First-principles data

We ran DFT-PBEsol on the Ru_Ta defect in tantalum disilicide (TaSi2) (P3112) (substituted fraction x = 1/9) and found that its substitution energy is 0.69 eV. We ran MACE-MPA-0 (machine-learned potential) on a Fe2CoNi3(11-20) slab (P-3m1) (t_film = 7.4 Å) and found that its surface energy γ is 2.52 J/m². We ran DFT-r2SCAN on a Pd3AgTe(010) slab (P21/m) (t_film = 4.7 Å) and found that its average distance from each atom to its closest neighbor is 2.665 angstrom, its film thickness measured between the outermost atomic centers is 2.940 angstrom and its closest atom–atom distance is 2.633 angstrom. We ran PET-OMat-S (machine-learned potential) on Sc6BiSe3 (P21/m) and found that its bulk elastic modulus is 65 GPa. When the neutral Co_Al defect in Fe2CoAl4 (I4/mmm) (periodic cell with 28 atoms) is calculated with DFT-r2SCAN (remark: doubtful: the average over energy may be far from the value at the Fermi level itself, and can even change the other way), the density of states within about 0.4 eV of the Fermi energy is 0.568 states/eV per atom. When Co4Ni3Ag (P2/m) is calculated with r2SCAN+rVV10, the density of states within about 0.4 eV of the Fermi energy is 0.886 states/eV per atom, the near-E_F spin polarization is -69.70 % and the maximum spin magnetic moment on a single atom is 2.027 μB. We ran SevenNet-0 (machine-learned potential) on ZnInF6 (R-3) and found that its softest optical mode frequency at q = 0 (negative if unstable) is 57.40 cm^-1. We ran DFT-PBEsol on an α-gadolinium sesquisulfide(001) slab (t_film = 22.6 Å) and found that its EA is 3.68 eV. When the Au_Pt defect in L12 TiPt3 (Pm-3m) (substituted fraction x = 1/24) is calculated with r2SCAN+SOC, the density of states within about 0.4 eV of the Fermi energy is 0.846 states/eV per atom. We ran DFT-PBEsol on the Ge_Al defect in Sc9ZrAl2 (P4/mmm) (substituted fraction x = 1/4) and found that its density of states within about 0.4 eV of the Fermi energy is 1.305 states/eV per atom. When a EuCdSn(10-10) slab (P63mc) (t_film = 8.5 Å) is calculated with DFT-HSE06, the net spin moment is 2.48 Bohr magnetons per atom. We ran DFT-HSE06 on a CsTaSBr4(100) slab (C2) (t_film = 16.9 Å) and found that its theoretical energy band gap is 3.02 eV. We ran DFT-r2SCAN on the (11-20) surface of Ta3C2 (R-3m) (7.8 Å film) and found that its surface energy γ is 3.65 J/m². When La4Sn3 (I-43d) is calculated with DFT (LDA) (remark: doubtful: the average over energy may be far from the value at the Fermi level itself, and can even change the other way), the density of states within about 0.4 eV of the Fermi energy is 0.660 states/eV per atom. When a HfMoGe(100) slab (Pnma) (t_film = 13.9 Å) is calculated with vdW-DF2, the theoretical energy band gap is 0.00 eV. When a chalcopyrite lithium aluminum telluride(110) slab (t_film = 6.7 Å) is calculated with DFT (LDA), the VBM depth below vacuum is 5.78 eV. We ran DFT-r2SCAN on a CaFeNiAs2(100) slab (I-4m2) (t_film = 7.9 Å) (remark: not the ground state) and found that its workfunction is 4.26 eV. We ran DFT (LDA) on the (010) surface of UFeSi (Pnma) (3.8 Å film) and found that its theoretical energy band gap is 0.00 eV. When the Cd_Tl defect (4-fold site) in TlSe-type thallium monosulfide (substituted fraction x = 1/16) is calculated with optB88-vdW (remark: doubtful: it includes the strain energy of another functional's geometry), the substitution energy is -0.60 eV. We ran WC on the (100) surface plane of germanium(IV) sulfide (GeS2) (Fdd2) (t_film = 6.4 Å) and found that its EA is 4.04 eV. When the (11-20) surface of Ti4AlSiC2 (P-6m2) (4.5 Å film) is calculated with DFT-PBEsol, the workfunction is 3.58 eV. When Pd substituting for Cu in Cu2GeTe3 (Cm) (1 in 10) is calculated with DFT-r2SCAN, the density of states within about 0.4 eV of the Fermi energy is 0.259 states/eV per atom. We ran DFT-r2SCAN on the Al_Co defect in Mg2RuCoSb2 (C2/c) (substituted fraction x = 1/4) (remark: doubtful) and found that its density of states within about 0.4 eV of the Fermi energy is 0.402 states/eV per atom, its cell spin magnetic moment is 3.912 μB and its maximum spin magnetic moment on a single atom is 1.446 μB. When an ordered Cd0.75Hg0.25S0.5Te0.5(11-20) slab (P3m1) (t_film = 4.4 Å) is calculated with DFT-HSE06, the VBM depth below vacuum is 6.16 eV.